DFT results

LAK predicts that Pt2NiAl3 [Ibam, orthorhombic] has a calculated band gap of 0.00 eV.

r²SCAN+D3(BJ) gives Pt3NiS8 [R-3m, rhombohedral] (+2.4% biaxial strain in the (10-10) plane) a calculated band gap of 0.30 eV.

r2SCAN predicts that In3AlP3As [P3m1, trigonal] (-1.5% biaxial strain in the (0001) plane) has a calculated band gap of 1.04 eV.

PBEsol gives SbAl4N2As3 [I-4m2, tetragonal] a calculated band gap of 0.00 eV.